Calculated properties

- trigonal ordered SrNiCuSi0.5Ge0.5 (space group No. 156), m/n superlattice, m = 1, n = 1: PET-OMat-S (machine-learned potential) ΔEf -0.4 eV atom⁻¹
- B2 RhAl (space group Pm-3m): MS2 DOS within ~0.4 eV of EF 0.322 states/eV per atom
- tetragonal terbium copper indium carbide Tb2CuInC (space group No. 123): DFT-HSE06 magnetization M 2.5 Bohr magnetons per atom
- rhombohedral indium bismuth selenide InBiSe2 (space group No. 166): DFT-PBEsol elastic stiffness constant C44 39.02 GPa, ν (Hill average) 0.277, isotropic aggregate VP 3.170 km/s, speed of sound (shear waves, polycrystal) 1.761 km/s, θD from the mean sound velocity 193.9 K